{"formula": "Ca2ScF7", "sg": "P21/c", "xc": "r2SCAN", "closest Sc–F contact distance [Å]": 2.02, "closest Ca–F contact distance [Å]": 2.33}
{"formula": "Pb2HgCrO6", "sg": "P-1", "xc": "r²SCAN+rVV10", "chromium electric field gradient (Vzz) [×10²¹ V/m²]": -1.33, "asymmetry parameter of the electric field gradient at Cr": 0.38, "magnitude of e²qQ/h at the Cr site [MHz]": 4.83, "highest nuclear quadrupole resonance frequency of chromium [MHz]": 2.47}
{"formula": "Fr2Ag2TiSe4", "sg": "C222", "xc": "r²SCAN+rVV10", "energy offset between the first and second valence bands [eV]": 0.22}
{"formula": "MgMn6GaGe5", "sg": "Cm", "xc": "r2SCAN", "magnesium electric field gradient (Vzz) [×10²¹ V/m²]": -0.83, "asymmetry parameter of the electric field gradient at Mg": 0.06, "magnitude of e²qQ/h at the Mg site [MHz]": 4.02, "highest nuclear quadrupole resonance frequency of magnesium [MHz]": 1.20, "gallium electric field gradient (Vzz) [×10²¹ V/m²]": 1.52, "asymmetry parameter of the electric field gradient at Ga": 0.36}
{"formula": "CaS2", "sg": "I4/mcm", "xc": "r2SCAN", "elastic modulus c11 [GPa]": 106, "elastic modulus c12 [GPa]": 68.8, "elastic modulus c13 [GPa]": 22.2, "elastic modulus c33 [GPa]": 110, "elastic modulus c44 [GPa]": 32.0, "elastic modulus c66 [GPa]": 78.5}
{"formula": "MgCoCu", "sg": "Imma", "xc": "r2SCAN", "formation energy from the elements [eV/atom]": 0.03}
{"formula": "Na2Ag2PuTe4", "sg": "C2/m", "xc": "r²SCAN+rVV10", "density of states at the Fermi level [per eV per atom]": 0.30}
{"formula": "Y5AuSe4", "sg": "I4/m", "xc": "r2SCAN", "L*": 70, "CIELAB a*": -2, "b* value": 15, "chroma in the CIE L*a*b* colour space": 15}